Calculated properties

With LC-ωPBE-D3(BJ)/SMD//B3LYP-D4, we obtain for the cleavage of the Ge–O bond by aqueous F⁻ in the Ge(OH)$_3$-OGe(OH)$_3$ cluster model of GeO$_2$ (plus 6 explicit H2O, etchant conc. 1 M, proceeding associatively) (remark: this method missed its lab check) an overall free-energy barrier ΔG‡ (25 °C, largest climb from the reactants or any earlier minimum) of 54.6 kJ/mol and a log10 of the reaction rate per bond in 1/s from the Eyring equation at 25 °C with 1 M etchant of 3.2.
Calculations on the reaction AlH3(N(CH3)3)* → AlH2(N(CH3)3)* + H* on Ru(0001) precovered with 1.3 hfac per nm² (1.59 nm² cell, hfac: hexafluoroacetylacetonate) with RPBE//rev-vdW-DF2 (remark: the clean surface's value is doubtful; the clean surface's cell may differ in width) yield an E$_{TS}$(covered) − E$_{TS}$(clean), both relative to the gas phase of -0.39 eV.
With GGA-PBEsol, we obtain for θ-CuAl$_2$ with Ag substituted on Al sites at the (112)[1$\bar{1}$0] symmetric tilt grain boundary (solute coverage of one atom per 0.83 nm²) (remark: not checked against measurements; the fracture surfaces are metastable) an effect of solute on work of separation, per solute atom, Rice-Wang (positive = cohesion-enhancing, negative = embrittling), ground-state solute site on either fracture surface of -0.12 eV.
With LAK with a full core hole on r2SCAN geometries, we obtain for an O atom (neighbours Zn at 1.96 Å (which has 4 O), Zn at 1.98 Å (4 O), Zn at 2.02 Å (4 O), Zn at 2.09 Å (5 O)) in amorphous gallium zinc oxide with an atomic Ga:Zn ratio of 1:1 (quenched sample no. 2, free of defects, convolved with a 1 eV broadening function, energies calibrated on the observed peak of ZnO) (remark: not checked against measurements; a learned potential made the glass) a cross section at the 1st of 2 maxima in the O K-edge NEXAFS spectrum of 0.94 Mb and a X-ray absorption cross-section σ at the 2nd of 2 O K-edge peaks of 1.12 Mb.
With r2SCAN+rVV10 on rescaled rev-vdW-DF2 geometries, we obtain for sulfur out-diffusion at the Si-terminated C49-TiSi$_2$(021) surface (axes a < c < b, 1.2 S atoms/nm², from its most stable site 2.37 to 4.73 Å deep to that up to 2.37 Å deep) (remark: not checked against measurements; the real surface would probably be partly covered by its own adatoms; metastable, as a structure with a displaced host atom lies over 1 eV lower) an E$_a$ (overall, without ZPE) of 1.10 eV.
With r2SCAN+rVV10, we obtain for an adsorbed Mo monomer at a type-B step (triangular microfacet) on Os(0001) (remark: this method missed its lab check on barriers) an energy barrier for adatom hops across the upper terrace of 0.679 eV, a migration barrier along the step bottom, by hopping of 0.789 eV, an E$_{hop}$ for descent over the step (from the upper edge) of 0.723 eV, an E$_{ES}$ (hopping), descent saddle relative to terrace saddle of 0.246 eV, a step-descent barrier by exchange, from the upper step edge of 1.076 eV and a step-edge (Ehrlich–Schwoebel) barrier for interlayer exchange, descent saddle minus terrace saddle of 0.598 eV.
With PBEsol on r2SCAN geometries, we obtain for Ge migration by the vacancy mechanism in Ta2AlC (P63/mmc) (on Al's site, paired with a vacancy of Al) (remark: the same calculation in r2SCAN missed its lab check) an activation energy of diffusion at a fixed vacancy concentration of 0.52 eV.
Calculations on interstitial O atom in the vicinity of the a-SiO$_2$/a-InGaZnO$_4$ interface (1.2 Å into the amorphous InGaZnO4 from interface 1, bonded to 1 In + 1 O at charge +2, bonded to 2 Ga + 1 In at charge -2) with HSE (remark: one site in one model) yield a total spin moment in charge state +1 of 1 Bohr magnetons, a d$_{min}$ of the O atom (bond to O, q = +1) of 1.292 angstrom, a net atomic charge on the O atom from IAO population analysis, charge state +1 of -0.22 e and a largest local magnetic moment by Hirshfeld analysis, on O, charge state +1 of 0.55 Bohr magnetons.
With ωB97X-D3(BJ), we obtain for the TS of the protolysis NbI$_5$(g) + CH$_3$CH(CH$_3$)OH(g) → Nb(CH$_3$CH(CH$_3$)O)I4(g) + HI(g) (singlet-state reaction) a length of the developing hydrogen–iodine bond of 1.75 angstrom and a Mayer bond order (MBO) of the H–I bond being formed of 0.70.
With rev-vdW-DF2, we obtain for the band of the antisymmetric Mo-O stretch of O bonded to In and Mo (2 modes per cell) at the reacting site after the step MoO2Cl2 → MoO2Cl* + Cl* on bare In$_2$O$_3$(111) in the bixbyite structure (computational cell 1.8 nm² in area) (remark: such values missed their lab check in r2SCAN+rVV10; other bonds also changed, which the equation doesn't show; the product may have lower forms) an intensity-weighted centroid of the harmonic frequencies of 853 cm^-1.
Calculations on an O atom (bonded to 1 In, 1 Ga and 1 Zn; 3.02 Å from the defect) at an O vacancy (charge 0; the missing O was bonded to 3 In and 1 Zn; nearest metals In at 1.9 Å, Zn at 1.9 Å, In at 2.1 Å, In at 3.2 Å and Zn at 3.5 Å) in amorphous In-Ga-Zn-O (In:Ga:Zn = 3:2:1) with LAK on r2SCAN geometries (remark: such values missed their lab check; a learned potential made the glass; it may ionize in a larger cell) yield a ¹⁷O NMR quadrupolar coupling parameter C_Q of 3.70 MHz.
Calculations on missing O atom near the interface of amorphous ZrO$_2$ with amorphous SiO$_2$ (site in the amorphous SiO$_2$ film, 5.6 Å off interface 2, CN = 2 (Si)) with HSE (remark: one site in one model; includes a wider rearrangement of the stack; not converged with the cell's size; this method missed its lab check) yield an ε(+2/0) − E$_{VBM}$, a-ZrO$_2$ of 2.60 eV, a trap depth below the conduction band of amorphous ZrO$_2$, +2/0 transition of 2.46 eV, an ε(+2/0) − E$_{VBM}$, a-SiO$_2$ of 3.11 eV and a trap depth below the conduction band of amorphous SiO$_2$, +2/0 transition of 4.36 eV.